Crystal, Case, Functional, Result
the first transition state in the aqueous cleavage of the Si-N bond of Si(NHSiH3)2F-NHSiH3 (a cluster model of silicon nitride) by OH⁻ with N(CH3)4⁺, "3 further explicit waters, etchant at 1 mol/L, its parts already together, associative path; at this point: Si-O forms", B3LYP-D4/C-PCM, Si-N distance (bond to the leaving group) 1.713 Å; magnitude of the imaginary frequency 87 cm-1; Si-O distance (forming bond) 2.860 Å; angle between the forming bond and the bond to the leaving group 79 degrees
"first TS of the aqueous Si(NH₂)₃-N(CH₃)SiH₃ + HF reaction (Si-N bond breaking, cluster model of SiCN)", "3 further explicit waters, etchant at 1 mol/L, associative path; at this point: Si-F forms", B3LYP-D4/C-PCM, Si-N distance (bond to the leaving group) 1.744 Å; magnitude of the imaginary frequency 128 cm-1; Si-F distance (forming bond) 2.338 Å; angle between the forming bond and the bond to the leaving group 173 degrees
the third intermediate in the aqueous cleavage of the Si-N bond of SiF3-NHSiH3 (a cluster model of silicon nitride) by OH⁻, "3 further explicit waters, etchant at 1 mol/L, associative path; at this point: adduct", B3LYP-D4/C-PCM, Si-N distance (bond to the leaving group) 2.086 Å; Si-O distance (new bond) 1.587 Å; angle between the new bond and the bond to the leaving group 91 degrees
the first transition state in the aqueous cleavage of the Si-N bond of SiH(NH2)2-NHSiH3 (a cluster model of hydrogen-rich nitride or polysilazane) by HF, "3 further explicit waters, etchant at 1 mol/L, associative path; at this point: Si-F forms", B3LYP-D4/C-PCM, Si-N distance (bond to the leaving group) 1.705 Å; magnitude of the imaginary frequency 78 cm-1; Si-F distance (forming bond) 2.739 Å; angle between the forming bond and the bond to the leaving group 75 degrees
fourth transition state in the aqueous cleavage of the Si-N bond of Si(NH2)2(OH)-NHSiH3 (a cluster model of silicon nitride) by water (helped by F⁻), "3 further explicit waters, etchant at 1 mol/L, associative path; at this point: H transfer", B3LYP-D4/C-PCM, Si-N distance (bond to the leaving group) 2.058 Å; magnitude of the imaginary frequency 837 cm-1
first transition state of the Si-N bond-breaking wet-etch reaction of Si(OH)₃-NH₂ (SiN_x cluster model) with aqueous OH⁻, "3 further explicit waters, etchant at 1 mol/L, associative path; at this point: Si-O forms", B3LYP-D4/C-PCM, Si-N distance (bond to the leaving group) 1.731 Å; magnitude of the imaginary frequency 131 cm-1; Si-O distance (forming bond) 2.499 Å; angle between the forming bond and the bond to the leaving group 79 degrees
first intermediate in the aqueous cleavage of the Si-N bond of SiH2(NH2)-NHSiH3 (a cluster model of hydrogen-rich nitride or polysilazane) by H3PO4, "3 further explicit waters, etchant at 1 mol/L, associative path; at this point: adduct", B3LYP-D4/C-PCM, Si-N distance (bond to the leaving group) 1.732 Å; Si-O distance (new bond) 1.834 Å; angle between the new bond and the bond to the leaving group 90 degrees
the first intermediate in the aqueous cleavage of the Si-N bond of Si(OH)3-N(SiH3)2 (a cluster model of silicon nitride) by F⁻ with NH4⁺, "3 further explicit waters, etchant at 1 mol/L, its parts already together, associative path; at this point: adduct", B3LYP-D4/C-PCM, Si-N distance (bond to the leaving group) 1.758 Å; Si-F distance (new bond) 1.764 Å; angle between the new bond and the bond to the leaving group 90 degrees
the third transition state in the aqueous cleavage of the Si-N bond of SiF3-NH2 (a cluster model of silicon nitride) by HF2⁻, "3 further explicit waters, etchant at 1 mol/L, associative path; at this point: Si-O forms", B3LYP-D4/C-PCM, Si-N distance (bond to the leaving group) 1.897 Å; magnitude of the imaginary frequency 78 cm-1; Si-O distance (forming bond) 3.140 Å; angle between the forming bond and the bond to the leaving group 87 degrees
gaseous Si(CH3)3(N(C(CH3)(NCH(CH3)2))(CH(CH3)2)), -, PBE0-D3(BJ), Si-N distance 1.79 Å; shortest Si-C distance 1.870 Å; longest Si-C distance 1.89 Å
the second transition state in the aqueous cleavage of the Si-N bond of Si(OH)3-N(CH3)2 (a cluster model of SiCN) by water, "3 further explicit waters, in pure water, associative path; at this point: Si-N breaks and H transfer", B3LYP-D4/C-PCM, Si-N distance (bond to the leaving group) 2.573 Å; magnitude of the imaginary frequency 54 cm-1
second transition state in the aqueous cleavage of the Si-N bond of Si(OH)2-NH in the ring Si(OH)2NH(SiH2NH)2 (a cluster model of silicon nitride) by HF, "3 further explicit waters, etchant at 1 mol/L, associative path; at this point: Si-N breaks", B3LYP-D4/C-PCM, Si-N distance (bond to the leaving group) 2.453 Å; magnitude of the imaginary frequency 167 cm-1
the second transition state in the aqueous cleavage of the Si-N bond of Si(OH)3-N(SiH3)2 (a cluster model of silicon nitride) by HF with HCl, "3 further explicit waters, etchant at 1 mol/L, its parts already together, associative path; at this point: Si-N breaks", B3LYP-D4/C-PCM, Si-N distance (bond to the leaving group) 2.374 Å; magnitude of the imaginary frequency 197 cm-1
second transition state in the aqueous cleavage of the Si-N bond of Si(NH2)2-NH in the ring Si(NH2)2NH(SiH2NH) (a cluster model of silicon nitride) by water (helped by H3PO4), "3 further explicit waters, etchant at 1 mol/L, associative path; at this point: 2 H transfers", B3LYP-D4/C-PCM, Si-N distance (bond to the leaving group) 1.900 Å; magnitude of the imaginary frequency 897 cm-1
complex formed by MoOF₄ and Si(NH₂)(OSiH₃)₃ before they react in the gas phase to yield Mo(OSi(OSiH₃)₃)(NH₂)F₄, singlet; second reactant: a molecular model of an amino group on oxide; surface modeled: silicon oxynitride, ωB97X-D3(BJ), Si-N distance (bond that the reaction breaks) 1.78 Å; Si-N Mayer bond order (bond that the reaction breaks) 0.97; Mo-N distance (bond that the reaction forms) 2.24 Å; Mo-N Mayer bond order (bond that the reaction forms) 0.57; Si-O distance (bond that the reaction forms) 3.73 Å; Si-O Mayer bond order (bond that the reaction forms) 0.00
first transition state in the aqueous cleavage of the Si-N bond of Si(OH)3-NHSiF3 (a cluster model of silicon nitride) by F⁻, "3 further explicit waters, etchant at 1 mol/L, associative path; at this point: Si-F forms", B3LYP-D4/C-PCM, Si-N distance (bond to the leaving group) 1.753 Å; magnitude of the imaginary frequency 183 cm-1; Si-F distance (forming bond) 2.373 Å; angle between the forming bond and the bond to the leaving group 171 degrees
second saddle point along the path for aqueous-phase Si–N cleavage by OH⁻ in a Si(NH₂)₂F–NHSiH₃ cluster representing silicon nitride, "2 further explicit waters, etchant at 1 mol/L, associative path; at this point: H transfer", B3LYP-D4/C-PCM, Si-N distance (bond to the leaving group) 1.945 Å; magnitude of the imaginary frequency 840 cm-1
second intermediate in the aqueous cleavage of the Si-N bond of Si(SiH3)2(NH2)-NHSiH3 (a cluster model of silicon-rich nitride) by acid hydrolysis with H3O⁺, "3 further explicit waters, etchant at 1 mol/L, associative path; at this point: adduct", B3LYP-D4/C-PCM, Si-N distance (bond to the leaving group) 2.091 Å; Si-O distance (new bond) 1.667 Å; angle between the new bond and the bond to the leaving group 84 degrees
first transition state in the aqueous cleavage of the Si-N bond of Si(NH2)3-N(SiH3)2 (a cluster model of silicon nitride) by OH⁻ with N(CH3)4⁺, "3 further explicit waters, etchant at 1 mol/L, its parts already together, associative path; at this point: Si-O forms", B3LYP-D4/C-PCM, Si-N distance (bond to the leaving group) 1.790 Å; magnitude of the imaginary frequency 138 cm-1; Si-O distance (forming bond) 2.527 Å; angle between the forming bond and the bond to the leaving group 177 degrees
the first intermediate in the aqueous cleavage of the Si-N bond of Si(CH3)(NH2)2-NHSiH3 (a cluster model of SiCN) by HF2⁻, "3 further explicit waters, etchant at 1 mol/L, associative path; at this point: adduct", B3LYP-D4/C-PCM, Si-N distance (bond to the leaving group) 1.744 Å; Si-F distance (new bond) 1.747 Å; angle between the new bond and the bond to the leaving group 90 degrees
"first intermediate of aqueous Si-N bond cleavage by H2O, assisted by NH₃, in Si(NH₂)₃-N(SiH₃)₂ (silicon nitride cluster model)", "3 further explicit waters, etchant at 1 mol/L, associative path; at this point: adduct", B3LYP-D4/C-PCM, Si-N distance (bond to the leaving group) 1.801 Å; Si-O distance (new bond) 1.854 Å; angle between the new bond and the bond to the leaving group 89 degrees
second intermediate in the aqueous cleavage of the Si-N bond of Si(NH2)3-NHSiF3 (a cluster model of silicon nitride) by water, "3 further explicit waters, in pure water, associative path; at this point: adduct", B3LYP-D4/C-PCM, Si-N distance (bond to the leaving group) 1.782 Å; Si-O distance (new bond) 1.768 Å; angle between the new bond and the bond to the leaving group 93 degrees
first intermediate in the aqueous cleavage of the Si-N bond of Si(NH2)F2-NH2 (a cluster model of silicon nitride) by water, "3 further explicit waters, in pure water, associative path; at this point: adduct", B3LYP-D4/C-PCM, Si-N distance (bond to the leaving group) 1.725 Å; Si-O distance (new bond) 1.985 Å; angle between the new bond and the bond to the leaving group 85 degrees
second transition state in the aqueous cleavage of the Si-N bond of Si(NHSiH3)(NH2)2-NH2 (a cluster model of silicon nitride) by HF with H3O⁺, "3 further explicit waters, etchant at 1 mol/L, its parts already together, associative path; at this point: 2 H transfers", B3LYP-D4/C-PCM, Si-N distance (bond to the leaving group) 1.702 Å; magnitude of the imaginary frequency 699 cm-1